Simulation summary

We ran PBEsol on r2SCAN geometries on an interstitial manganese atom (Mnᵢ) in Ta₂AlC (space group #194) (remark: not checked against measurements) and found that its solution energy of Mn relative to bulk Mn is 2.07 eV.

When P trapped at a vacancy of Si in ZrSi2 (space group Cmcm) (the lowest of the inequivalent Si sites, P next to 2 Si and 6 Zr, including the vacancy's formation, P taken from P2 gas, removed Si referred to the pure element) is calculated with PBEsol on rescaled r2SCAN geometries (remark: not checked against measurements), the energy of solution ΔE_sol (ZPE not included) is -1.16 eV and the heat of solution with the ZPE correction calculated in r2SCAN is -1.13 eV.

We ran optB86b-vdW on r2SCAN geometries on manganese at the silicon position (MnSi) in RhSi (space group #62) (remark: not checked against measurements) and found that its heat of solution of manganese (references: bulk Mn and bulk Si) is 2.44 eV.

We ran RPBE on r2SCAN geometries on palladium at the nitrogen position (PdN) in Ti₂N (space group #136) (chemical-potential range limited by precipitation of the pure elements or by vacancies forming spontaneously, without other compounds as competing phases) (remark: not checked against measurements) and found that its solution energy of Pd under Ti-rich conditions, relative to bulk Pd is 2.88 eV and its solution energy of Pd under N-rich conditions, relative to bulk Pd is 6.43 eV.